First-principles data

HSE06 gives the Al_Zr-N_O associate in monoclinic ZrO2 (charge +3, spin 1/2, on the O site with 3 Zr at a mean 2.09 Å, about C1 symmetry, nucleus: O with 1 N at 1.30 Å and 2 Zr at 2.18 to 2.40 Å, 1.3 Å from the atom with the most spin) an isotropic ¹⁷O hyperfine constant A_iso of -24.9 MHz, a ¹⁷O dipolar hyperfine coupling T (A∥ = a_iso + 2T) of -42.3 MHz, a nuclear quadrupole coupling constant of ¹⁷O of -11.6 MHz, an asymmetry of the EFG tensor of 0.50, a spin density integrated over the atom's Voronoi cell of 0.236 electrons and an integrated s spin density inside the atomic PAW sphere of 0.004 electrons.

HSE06 predicts that the Pd_Al defect in alpha-Al2O3 (R-3c, no. 167) (charge -2, spin 1/2, about C1 symmetry, nucleus: O with 3 Al at 1.80 to 1.92 Å and 1 Pd at 2.30 Å, 2.3 Å from the atom with the most spin) has an isotropic ¹⁷O hyperfine constant A_iso of -49.3 MHz, a ¹⁷O dipolar hyperfine coupling T (A∥ = a_iso + 2T) of -10.2 MHz, a spin density integrated over the atom's Voronoi cell of 0.061 electrons, an integrated s spin density inside the atomic PAW sphere of 0.006 electrons and a PAW-sphere p spin population of the atom of 0.046 electrons.

PBEsol on HSE06 geometries gives the Al_Hf-Y_Hf associate in polar orthorhombic HfO2 (Pca2_1, no. 29) (charge -1, spin 1/2, about C1 symmetry, nucleus: O with 2 Hf at 2.05 to 2.09 Å and 1 Y at 2.13 Å, 2.93 Å from the atom with the most spin) (remark: this charge is never the stable one; the electron may be partly the host's own) an isotropic ¹⁷O hyperfine constant A_iso of -2.67 MHz, a ¹⁷O dipolar hyperfine coupling T (A∥ = a_iso + 2T) of -4.87 MHz and a spin density integrated over the atom's Voronoi cell of 0.030 electrons.